Simulation summary

crystal & symmetry & case & functional & remark & result & measured \\
\hline
ScZrPd6 & P4/mmm & Ti on the Zr site, site fraction 1/4 & r2SCAN+rVV10 & doubtful & density of electronic states g(E) within roughly 0.4 eV on either side of the Fermi level 0.352 states/eV per atom & - \\
Hf7TiC6N2 & Cm & - & r2SCAN & - & density of electronic states g(E) within roughly 0.4 eV on either side of the Fermi level 0.142 states/eV per atom & - \\
CrN & I4/mmm & - & TASK & - & density of electronic states g(E) within roughly 0.4 eV on either side of the Fermi level 0.256 states/eV per atom; maximum site-projected spin moment 2.801 μ_B & CrN (phase not stated): ordered moment 2.36 μB (for Cr, 4.2 K, low-temperature distorted phase, neutron diffraction) \\
Ba5Al6 & P-6m2 & Sr on the Ba site (16-fold site), site fraction 1/15 & r2SCAN+SOC & - & density of electronic states g(E) within roughly 0.4 eV on either side of the Fermi level 0.634 states/eV per atom & - \\
ordered In0.5Ga0.5Ag3 & P4/mmm & - & AM05 & - & density of electronic states g(E) within roughly 0.4 eV on either side of the Fermi level 0.306 states/eV per atom & - \\
NiPd3Cu8Si4 & Immm & - & PBEsol & - & density of electronic states g(E) within roughly 0.4 eV on either side of the Fermi level 0.323 states/eV per atom & - \\
TaNi14Ga & P4/mmm & Fe on the Ni site (site 1 of 5), site fraction 1/28 & r2SCAN & - & density of electronic states g(E) within roughly 0.4 eV on either side of the Fermi level 0.864 states/eV per atom; spin polarisation in the vicinity of the Fermi level -62.23 %; total magnetization of the cell 15.21 μ_B; maximum site-projected spin moment 3.296 μ_B & - \\
Zr3TiSeTe7 & P3m1 & neutral Ti on the Te site (site 2 of 7), 36-atom simulation cell & r2SCAN+D3(BJ) & - & density of electronic states g(E) within roughly 0.4 eV on either side of the Fermi level 0.566 states/eV per atom & - \\
Ta4BiS7 & R-3m & dopants on mutually distant sites & r2SCAN+D3(BJ) & - & density of electronic states g(E) within roughly 0.4 eV on either side of the Fermi level 0.481 states/eV per atom & - \\
TiZr3Pd2 & P4mm & - & HISS & - & density of electronic states g(E) within roughly 0.4 eV on either side of the Fermi level 0.575 states/eV per atom & - \\
ScPdP & P31m & Au on the Pd site, site fraction 1/9 & rMS-RPBEl & doubtful: the average over energy may be far from the value at the Fermi level itself, and can even change the other way & density of electronic states g(E) within roughly 0.4 eV on either side of the Fermi level 0.206 states/eV per atom & - \\
Sr2CuZn7 & C222 & - & PBEsol & - & density of electronic states g(E) within roughly 0.4 eV on either side of the Fermi level 0.514 states/eV per atom & - \\